DFT results

[PBEsol] SiC in C2/m: shortest Si nearest-neighbor distance = 1.880 angstrom